Calculated properties

| Compound | Space group | System | Theory | Remark | Result |
|---|---|---|---|---|---|
| BaCa2Zn2Ga2 | R-3m, #166 | - | HSE06 | - | DOS within ~0.4 eV of EF 0.346 states/eV per atom |
| hcp Y | P63/mmc | Ta substituting for Y, 1 in 36 | PBEsol | - | DOS within ~0.4 eV of EF 1.598 states/eV per atom |
| HfPdZn4 | P6/mmm | neutral B interstitial, 36-atom cell | SOGGA11 | - | DOS within ~0.4 eV of EF 0.325 states/eV per atom |
| Zr3Fe2Ir | P4/mmm, #123 | Ir-site Ag (Ag_{Ir}), 1 out of 4 | HSEsol | doubtful: the cell isn't fully relaxed | DOS within ~0.4 eV of EF 0.534 states/eV per atom; spin polarization near the Fermi level -1.59 %; total magnetic moment per cell 11.13 μ_B; largest single-site spin moment (m_max) 2.751 μ_B |